DFT results

Task: estimate the r2SCAN+rVV10 with HSE06 band edges result for a Si_N center in h-boron nitride (P6₃/mmc, no. 194) (remark: a further charge may be stable; this method missed its lab check).
Answer: maximum stable charge state, q_max 3 e and lowest stable defect charge state -1 e

Task: estimate the r2SCAN-D4//ωB97X-D3(BJ) result for the gas-phase dissociative ionization e⁻ + HfF(NMe2) → HfF + NMe2⁺ + 2 e⁻ (remark: not checked against measurements; a ground state's spin is unsure; the ion is taken intact, though it has a lower isomer).
Answer: thermodynamic threshold energy at 0 K 12.29 eV

Q: What does B2GP-PLYP-D3(BJ)//ωB97X-D3(BJ) give for the gas-phase dissociative ionization e⁻ + RuCp → Ru⁺ + Cp + 2 e⁻ (remark: not checked against measurements; an atom's spin-orbit lowering may be too small)?
A: The thermodynamic threshold energy at 0 K is 10.58 eV.

Task: estimate the r2SCAN result for a Cu_Al center in cubic aluminium arsenide.
Answer: Q_Bader(Cu), q = -2 0.22 e

Task: estimate the r2SCAN result for an unsupported 1.77-nm-thick nanosheet with (110) faces, made of iridium (Fm3̄m, no. 225) (13 monolayers, 300 K, transport along [11̄0], projected onto atomic spheres).
Answer: G_layer/G_total (ballistic, layer 7 from the top) 7.4 %

Q: What does rev-vdW-DF2 give for Ta(CH3NCH2)(N(CH3)2) adsorbed on N-terminated ε-TaN(10-11) (remark: this method missed its lab check)?
A: The formation energy (reference phases: Ta(s), CH₄(g), NH₃(g), H₂(g)) is 1.17 eV.

Q: What does rev-vdW-DF2 give for the bond-breaking step that turns adsorbed CH₃CCHN(CH₃)CH₃ into adsorbed CH₃CCN(CH₃)CH₃ plus hydrogen adatom on Al/Ni-terminated NiAl(110) (remark: not checked against measurements)?
A: The ΔE_rxn (species adsorbed separately) is 0.05 eV.

Q: What does transition-state theory on rev-vdW-DF2//r2SCAN+rVV10 give for the reaction HfCp(NMe2)3 → C11H22HfN3* + H* (by C-H scission; HfCp(NMe2)3 = (cyclopentadienyl)tris(dimethylamido)hafnium) at a full inhibitor layer of bis(dimethylamino)dimethylsilane (bound by SiMe2(NMe2)2 → SiC6H17N2* + ½ H2; 1.9 per nm²), less one molecule per cell, on clean Ru(0001) surface (1.57 nm² supercell, gas pressure 10 Pa) (remark: not checked against measurements; with estimated vibrations)?
A: The Arrhenius activation energy for reaction from the adsorbed state (250 °C) is 0.55 eV, the decadic logarithm of the rate coefficient in s⁻¹ for reaction out of the adsorbed state at 250 °C is 7.8, the lg(k_rev/s⁻¹), T = 250 °C is 5.3 and the log10 of the reaction probability at 250 °C is -0.9.

Q: What does DD-PBE0 on r2SCAN geometries give for an extra K atom in amorphous La2O3 (Fermi level at mid-gap) (remark: not checked against measurements; a learned potential made the glass)?
A: The charge state with the lowest formation energy is 1 e.

Task: estimate the CCSD(T)//PBE0-D3(BJ) result for the gas-phase reaction VO(NEtMe)3 → VO(NEtMe)2 + NEtMe (remark: not checked against measurements).
Answer: bond dissociation enthalpy, ΔH_298 304.8 kJ/mol

Task: estimate the LAK on r2SCAN geometries result for an O atom (bonded to 2 In and 1 Ga; to 3 In and 1 Ga without the defect; 3.41 Å from the defect) at interstitial H (charge -1; as a hydroxyl; nearest metals Zn at 2.4 Å, In at 2.6 Å, In at 2.6 Å, In at 3.0 Å and In at 3.0 Å) in amorphous In-Ga-Zn oxide (In:Ga:Zn = 4:2:3) (remark: such values missed their lab check; a learned potential made the glass; it may ionize in a larger cell; metals trap two of the electrons, and in HSE06 such forms are almost never as stable as charge +1; includes a lasting rearrangement of the glass).
Answer: electric quadrupole coupling constant C_Q of the O-17 nucleus 2.49 MHz

Q: What does RPBE-D3//r2SCAN+rVV10 give for PCl₃ adsorbed on the hydroxylated monoclinic ZrO₂ (1̄11) surface (4.5 bridging OH/nm²) (coverage 0.75 per nm², reacted: split into PCl (on O) and 2 × Cl (on Zr), 2 P-Cl bonds opened) (remark: not checked against measurements; other products may be lower)?
A: The E_ads for reactive adsorption from the gas phase (negative if exothermic) is -1.47 eV.

Q: What does HSE06 on r2SCAN geometries give for an O atom (bonded to 4 In; 3.98 Å from the defect) at an O vacancy holding one H (charge -1; as H on metal; the missing O was bonded to 2 In and 2 Zn; nearest metals In at 1.7 Å, Zn at 1.8 Å, In at 2.1 Å, Zn at 2.3 Å and Ga at 3.4 Å) in amorphous InGaZnO4 of low density (5.24 g/cm³) (remark: such values missed their lab check; a learned potential made the glass; it may ionize in a larger cell; metals trap two of the electrons, and in HSE06 such forms are almost never as stable as charge +1)?
A: The electric quadrupole coupling constant C_Q of the O-17 nucleus is -2.46 MHz.

Q: What does r2SCAN-D4//ωB97X-D3(BJ) give for the gas-phase dissociation GeMe3Et → GeMe3 + C2H5 (remark: not checked against measurements)?
A: The BDE at 0 K is 2.97 eV.

Q: What does transition-state theory on r2SCAN+rVV10 give for the etch step (*O)3SiF + CH3F(g) → (*O)2SiF2 + *OCH3 (CH3F breaking the Si-O back bond) on (101)-oriented α-cristobalite SiO₂ with 4.9 single surface silanol groups per square nanometer (simulation cell of 1.63 nm²) (remark: this method missed its lab check on barriers)?
A: The log10 reaction rate (s⁻¹ per free site, from gas, 1 Torr, 25 °C) is -36.8, the log10 reaction rate (s⁻¹ per free site, from gas, 1 Torr, 250 °C) is -20.1, the log10 reaction rate (s⁻¹ per free site, from gas, 1 Torr, 600 °C) is -11.0, the common logarithm of the rate coefficient in s⁻¹ for crossing the barrier from the adsorbed state at 25 °C is -33.7, the common logarithm of the rate coefficient in s⁻¹ for crossing the barrier from the adsorbed state at 250 °C is -14.3 and the common logarithm of the rate coefficient in s⁻¹ for crossing the barrier from the adsorbed state at 600 °C is -3.8.

Q: What does r2SCAN+rVV10 give for a Cl atom (in Cl3Hf; bonded to Hf; one of 3 alike) of the adsorbed product of the step HfCl4 → HfCl3* + Cl* on bare Si(100), with buckled dimers (p(2×2)) (coverage 0.85 per nm²) (remark: the product may have lower forms)?
A: The internuclear distance of the chlorine-hafnium bond is 2.38 Å and the height h above the top non-H atom of the adsorbate-free slab is 1.4 Å.